Computed values

- BaCu in P6_3/mmc, hexagonal, (0001)-oriented surface, Ba termination above 2 Cu: r2SCAN+rVV10 surface energy σ 0.32 J/m2
- Sr3Te2S in I4/mmm, tetragonal, Va_S: DD-RSH-CAM (remark: further charges may be stable) charge-state transition level (2+/+) referenced to the VBM 1.66 eV, charge-state transition level (2+/+) under the CBM 1.37 eV, charge-state transition level (+/0) referenced to the VBM 2.53 eV, charge-state transition level (+/0) under the CBM 0.50 eV